Simulation summary

GeSb2Te4 (R3m), at 300 K by r²SCAN+rVV10 => κ-weighted median phonon group velocity for transport along the most conductive direction 1.0 km s⁻¹, median τ_ph (heat carriers, highest-κ direction) 10 ps
InSiP3 (Pnma) by r2SCAN meta-GGA => √⟨u²⟩ per Cartesian component for In at 0 K 0.043 Å, √⟨u²⟩ per Cartesian component for Si at 0 K 0.048 Å, √⟨u²⟩ per Cartesian component for P at 0 K 0.048 Å